Simulation summary

[GGA-PBEsol] CaGePRh2 [I4mm]: B0 = 129 GPa
[PET-OMAD-S+D3(BJ) (machine-learned potential)] Mo2SSe5W [Cm]: B0 = 75 GPa
[r2SCAN meta-GGA] Mn4FePtNi4 [P4/m]: B0 = 161 GPa
[GGA-PBEsol] RhS4Ti2 [C2/m]: B0 = 115 GPa
[SevenNet-0 (machine-learned potential)] Cl4F2KRe [I4/mmm]: B0 = 9 GPa
[GGA-PBEsol] K2Rh2SSe3 [Cm]: B0 = 61 GPa
[MACE-MPA-0 (machine-learned potential)] Cr6Ge5NbSn [P-6m2]: B0 = 149 GPa
[PET-OMat-S (machine-learned potential)] Yb2Pd5Pt [I4/mmm]: B0 = 139 GPa
[GGA-PBEsol] C7Ta5Ti2 [R-3m]: B0 = 319 GPa
[PET-OMAD-S (machine-learned potential)] C2Ge5Sn3 [Imm2]: B0 = 78 GPa
[r2SCAN meta-GGA] SrLaBiZrO6 [R3]: B0 = 87 GPa
[GGA-PBEsol] Al2Y8Zn [C2/m]: B0 = 51 GPa